First-principles data

| Formula | Symmetry | Case | Functional | Remark | Result | experiment |
|---|---|---|---|---|---|---|
| an interstitial O2 molecule in amorphous In-Ga-Zn oxide (In:Ga:Zn = 5:1:6) | - | charge 0, as a triplet O2 molecule, with O bonded to Zn at 2.41 Å, and O bonded to Zn at 2.44 Å, Zn at 2.47 Å | r2SCAN | a learned potential made the glass | internuclear separation of the bonded O–O pair 1.229 angstrom; wavenumber of the highest harmonic normal mode of the defect in a frozen host 1396 cm-1; average partial charge of that oxygen from Bader analysis -0.13 e | - |
| 2-atom palladium nucleus on α-cristobalite SiO$_2$(101) bearing 4.9 single (non-geminal) silanols per nm² | - | most favorable adsorption geometry found, cluster unreacted with the surface | rev-vdW-DF2 | the same calculation in r2SCAN+rVV10 missed its lab check | per-atom dissociation energy of the supported cluster into isolated adatoms 0.26 eV; energy cost of splitting off one atom as an isolated adatom 0.53 eV; energy per atom relative to the bulk metal 2.61 eV; E$_b$ = (E$_{slab}$ + n E$_{atom}$ − E$_{cluster}$/slab)/n 1.42 eV | - |
| orthorhombic molybdenum hexafluoride | - | - | r2SCAN+rVV10//rev-vdW-DF2 | not checked against measurements; has imaginary modes | Δ$_f$H at T = 298 K, harmonic, referenced to Mo(s) + F$_2$(g) at p(F$_2$) = 1 bar -2.686 eV atom⁻¹ | - |
| gas-phase dissociation [(GaI3)2]⁻ (rearranged) → GaI3⁻ + GaI3 | - | - | ωB97M-V//ωB97X-D3(BJ) | not checked against measurements | dissociation energy at 0 K 1.29 eV | - |
| gaseous Ga(OiPr)2 | - | name: diisopropoxogallium | binary-encounter-Bethe (BEB) theory on Hartree-Fock orbitals with an ωB97M-V threshold | not checked against measurements | total electron-impact ionization cross section Q$_{ion}$(8 eV) 0.0139 Å²; total electron-impact ionization cross section Q$_{ion}$(10 eV) 0.230 Å²; total electron-impact ionization cross section Q$_{ion}$(12 eV) 0.526 Å²; total electron-impact ionization cross section Q$_{ion}$(15 eV) 1.93 Å²; total electron-impact ionization cross section Q$_{ion}$(20 eV) 6.24 Å²; total electron-impact ionization cross section Q$_{ion}$(30 eV) 13.1 Å² | - |
| reaction Mo(N(CH3)2)2* → Mo(CH3NCH2)(N(CH3)2)* + H* on Si-terminated Mo3Si(110) | - | - | RPBE//rev-vdW-DF2 | the barrier may be too low, as DFT didn't follow the whole path | activation energy from the adsorbed reactant 0.79 eV | - |
| the gas-phase dissociation TiF2Cl → TiFCl + F | - | - | CCSD(T)//ωB97X-D3(BJ) | not checked against measurements | bond dissociation energy at 0 K 6.38 eV | - |
| wurtzite GaN | P63mc | Na on Ga's site, net spin 1 μB at charge -1 and 0 μB at charge -2 | HISS | from an extrapolated curve; such barriers missed their lab check, and real ones can be far lower | classical activation energy for hole capture at charge -2, from the CC diagram 0.41 eV | - |
| the gas-phase dissociation HfCl2(NH2)2 → HfCl2(NH2) + NH2 | - | - | CCSD(T)//ωB97X-D3(BJ) | not checked against measurements | bond dissociation energy at 0 K 4.58 eV | - |
| IGZO (InGaZnO$_4$) | P2/m | aluminum substituting for gallium paired with a native oxygen interstitial (Al$_{Ga}$–O$_{i}$), ordered-cation model, ground-state structure for each q | DD-r2SCAN | not checked against measurements | (+2/+1) level relative to the valence band maximum 0.76 eV; pressure coefficient of ε(+2/+1) − E$_V$ -14 meV/GPa; d[E$_C$ − ε(+2/+1)]/dP 37 meV/GPa | - |
| amorphous oxide with a metal composition of In:Ga:Zn = 2:2:1 | - | In atom (bonded to 5 O; to 6 O without the defect; 3.58 Å from the defect) at interstitial H (charge -1; as H on metal; nearest metals Zn at 1.6 Å, In at 2.3 Å, In at 2.6 Å, Ga at 3.4 Å and In at 3.6 Å) | r2SCAN | not checked against measurements; a learned potential made the glass; usually not the lowest form at this charge; without the cell's charged background, about 0.2 eV higher per unit of positive charge; with the core hole its sign may differ | initial-state ΔBE(In 1s) vs. the In mean in the defect-free film 0.26 eV; initial-state indium 1s core-electron binding energy minus that of the same atom without the defect 0.14 eV | - |
| isolated neutral He–Ca diatomic system | - | ΔE = E$_{pair}$ − ΣE_atom, lowest electronic state identified | scalar-relativistic MP2 | not checked against measurements | interaction energy at a separation of 0.05 Å 8188.6 eV; interaction energy at a separation of 0.07 Å 5229.8 eV; interaction energy at a separation of 0.1 Å 3121.4 eV; interaction energy at a separation of 0.125 Å 2210.4 eV; interaction energy at a separation of 0.15 Å 1649.8 eV; interaction energy at a separation of 0.2 Å 1019.9 eV | - |
| gas-phase dissociation MoO(OEt) → MoO + OEt | - | - | B2GP-PLYP-D3(BJ)//ωB97X-D3(BJ) | not checked against measurements; a structure keeps a stray imaginary mode | bond dissociation energy at 0 K 4.66 eV | - |
| Ti(HBr)(NH)Br(ads) on TiN(100) with N/Ti termination | - | - | optB88-vdW//rev-vdW-DF2 | the same calculation in rev-vdW-DF2 missed its lab check | ΔE$_{form}$ (ref. Ti(s), HBr(g), NH$_3$(g), H$_2$(g)) -3.28 eV | - |
| m-ZrO$_2$(001) on a-SiO$_2$ | - | model's 41 O atoms bonded to three Zr in the monoclinic ZrO2 in a stack | PBEsol on HSE06 geometries | atoms' shifts narrowly missed their lab check; one small model of the interface | mean initial-state O 1s binding-energy shift (relative to the mean line inside the monoclinic ZrO2) -0.16 eV; lowest initial-state O 1s binding-energy shift (relative to the mean line inside the monoclinic ZrO2) -0.33 eV; highest initial-state O 1s binding-energy shift (relative to the mean line inside the monoclinic ZrO2) 0.06 eV | - |
| gas-phase reaction e + RhCl(CO) → CO⁺ + RhCl + 2e | - | - | r2SCAN-D4//ωB97X-D3(BJ) | not checked against measurements; a ground state's spin is unsure | thermochemical threshold at 0 K 16.21 eV | - |
| Al_Mo in a-MoN | - | sample mean, one value per site | RPBE on r2SCAN geometries | not checked against measurements; a learned potential made the glass; some hops differ from the host atom's; only 2 sites gave a value; sites were chosen for an easy hop of the host's atom | E$_{bind}$ to an adjacent Mo vacancy (> 0 for attraction) 0.45 eV; excess activation energy of vacancy-mediated hopping over Mo's own (hop barrier difference less vacancy binding) -1.07 eV | - |
| short-circuited W(110)/wurtzite Al$_{0.67}$Sc$_{0.33}$N(0001)/W(110) capacitor | - | single-domain ordered alloy film of 8 cation planes, less abundant cation in zigzag chains, atomically sharp contacts to bcc tungsten strained to the film | r2SCAN+rVV10 | this method missed its lab check; includes any change in the interface's bonding | n-type SBH difference between polarization states (away from minus toward the electrode) -0.51 eV; thick-film-scaled ΔΦ$_B$ for electrons (P away from electrode − P toward electrode) -0.49 eV; effective charge-screening length l$_{eff}$ -0.021 angstrom | - |
| iridium monosilicide (IrSi) | Pnma | N at a vacancy trap on the Ir sublattice, N adjacent to 3 Si and 1 Ir, including the cost of creating the Ir vacancy, relative to gas-phase N$_2$ and pure iridium | r2SCAN+rVV10 on rescaled r2SCAN geometries | not checked against measurements | solution energy without ZPE correction 1.83 eV; energy of dissolution (r2SCAN ZPVE included) 1.86 eV | - |
| silicon (Si) | Fd-3m | Si knock-on, 144-atom cell, T = 0 K, struck atom bound to 4 Si atoms, initial momentum tilted about 3° from [-3-1-1] and 57° from the direction of a bonding partner, Si atom 4.5 Å forward along the recoil axis at a lateral offset of 0.2 Å | r2SCAN molecular dynamics | - | peak displacement of the struck atom (20.6 eV recoil) 3.82 angstrom; peak displacement of the struck atom (22.6 eV recoil) 4.55 angstrom; peak displacement of the struck atom (24.8 eV recoil) 4.71 angstrom | - |
| Ca and Hf co-doped wurtzite GaN (8.33% and 8.33% of cation sites, respectively) | - | (0001) film, equibiaxial strain -2%, one SQS realization, cell contents Ga$_{40}$Ca$_4$Hf$_4$N$_{48}$ | r2SCAN | not checked against measurements | ε$_{11}$^S (static, ⊥ c) 9.92; ε$_{zz}$ (static, z ∥ c) at constant strain 11.96 | - |
| reaction Ru(C2H5)(Cp)* → Ru(Cp)* + C2H5* on Ru(10-11) | - | - | optB88-vdW//rev-vdW-DF2 | this method puts whole depositions too far uphill | reaction energy with each species adsorbed separately -0.48 eV | - |
| bare CoSi2(111), ending in a Si-Co-Si trilayer | - | surface Si atom (bonded to 3 Co and 3 Si, and to O of the adsorbate; 0.1 Å below the adsorbate-free surface's top heavy atom) beside intact adsorbed MeOH, coverage 0.91 per nm² | r2SCAN+rVV10 | - | distance from Si to its nearest bonded Co neighbour 2.26 angstrom; maximum bond distance r$_{max}$(Si–Co) 2.27 angstrom; smallest bond length d(Si–Si) 2.55 angstrom; max. Si-Si bond distance 2.59 angstrom; bond length between surface Si and adsorbate O 1.91 angstrom | - |
| transition state of the gas-phase ligand exchange Ru(CH3)Cp(CO)2 + Si2H6 → RuHCp(CO)2 + CH3SiH2SiH3 | - | singlet pathway | ωB97X-D3(BJ) | - | distance between the Si and C atoms of the bond being made 2.17 angstrom; Si–C Mayer bond order (forming bond) 0.57 | - |
| amorphous Al2O3 with 7.2 OH per nm² | - | MoO2Br2 adsorbed on a full inhibitor layer of bis(dimethylamino)dimethylsilane (bound by SiMe2(NMe2)2 + H* → SiC4H12N* + C2H7N; 1.8 per nm²), less one molecule per cell,, 1.11 nm² cell, gas at 10 Pa | transition-state theory on r2SCAN+rVV10 | not checked against measurements; one patch of a glass that a learned potential made; the slab has a lower form; with estimated vibrations | log10 of the equilibrium fractional coverage by the intact molecule at 400 °C, ignoring reactions -3.0 | - |
| CH2 adsorbed on Si-terminated TaSi2(10-12) | - | - | optB88-vdW//rev-vdW-DF2 | the same calculation in rev-vdW-DF2 missed its lab check; the surface itself rearranges | formation energy ΔE$_f$ with respect to gaseous CH$_4$ and H$_2$ 0.51 eV | - |
| amorphous oxide with a metal composition of In:Ga:Zn = 1:1:2 | - | H atom (neighbours Zn at 1.69 Å (which has 3 O), Zn at 1.74 Å (4 O), In at 2.42 Å (4 O); nearest O at 2.71 and 2.74 Å) at an O vacancy holding one H (charge 0; as H on metal; the missing O was bonded to 1 In and 3 Zn; nearest metals Zn at 1.7 Å, In at 1.9 Å, Zn at 2.1 Å, Zn at 2.6 Å and Zn at 3.5 Å) | HSE06 on r2SCAN geometries | a learned potential made the glass; it may ionize in a larger cell; this form is never the stable one in HSE06 | s contribution to the local spin moment in the PAW sphere 0.029 electrons | - |
| wurtzite Ga$_{0.75}$Sc$_{0.25}$N doped with 2.08% In on the cation sites | - | relaxed lattice parameters and positions (zero stress), one Ga$_{35}$Sc$_{12}$InN$_{48}$ SQS, no configurational averaging | HSE06 | not checked against measurements | v$_L$ along c at constant D 7.36 km s⁻¹ | - |
| zirconium trialuminide (Al$_3$Zr) | I4/mmm | magnesium substituting for aluminum (Mg$_{Al}$), 4d Wyckoff site of Al, ZrAl3 structure type, Pearson symbol tI16 | RPBE + defect scattering theory | not checked against measurements | direction-averaged residual resistivity per atomic percent in the dilute limit 2.53 μΩ cm per at.% | - |
| nickel monosilicide (NiSi) | Pnma | (001) slab, outer planes as cut: Ni/Ni/Si/Si at depths of 0.0/0.7/1.3/2.2 Å, axes: 5.2 × 3.4 × 5.6 Å | RPBE//rev-vdW-DF2 | not checked against measurements | E$_{vac}$ − E$_F$ 4.03 eV | NiSi (Pnma): work function = 4.7 eV |
| amorphous oxide with a metal composition of In:Ga:Zn = 1:4:1 | - | O atom (bonded to 1 In and 3 Ga; 2.30 Å from the defect) at interstitial H (charge -1; as H on metal; nearest metals Ga at 1.6 Å, Ga at 1.7 Å, Ga at 2.9 Å, Ga at 3.1 Å and Ga at 3.2 Å) | HSE06 on r2SCAN geometries | such values missed their lab check; a learned potential made the glass; usually not the lowest form at this charge | NQCC C_Q for ¹⁷O 1.68 MHz | - |
| loss of one H atom from adsorbed HCN to the Ir(211) surface, leaving CN* and H* | - | - | harmonic transition-state theory on RPBE//rev-vdW-DF2 | - | decadic logarithm of the forward rate coefficient in s⁻¹ at 200 °C 5.0; decadic logarithm of the forward rate coefficient in s⁻¹ at 300 °C 6.3; decadic logarithm of the forward rate coefficient in s⁻¹ at 400 °C 7.2; base-10 logarithm of the per-site reverse rate constant in s⁻¹ at 300 °C and unit coverages 5.0; base-10 logarithm of the reactive sticking coefficient at 300 °C 0.0 | - |